DFT results

r2SCAN predicts that a (010)-oriented monoclinic Y6CSe3S2 surface in C2/m (17.4 Å thick film) has a density of states within about 0.2 eV of the Fermi level of 0.496 states/eV per atom. r2SCAN predicts that the (10-10) surface of BaCrS3 in P63/mmc (5.7 Å film) has a density of states within about 0.2 eV of the Fermi level of 0.394 states/eV per atom, a spin polarisation near the Fermi level of 73.27 % and a largest spin moment on one atom of 2.376 μB. vdW-DF2 predicts that a (010)-cut slab of Sc7Rh2Se2 (slab thickness of about 14 Å, surface indexed in the ordered cell) has a density of states within about 0.2 eV of the Fermi level of 1.022 states/eV per atom. HSE03 predicts that the (001) surface of ZrMoSi in Pnma (16.3 Å film) has a density of states within about 0.2 eV of the Fermi level of 0.482 states/eV per atom.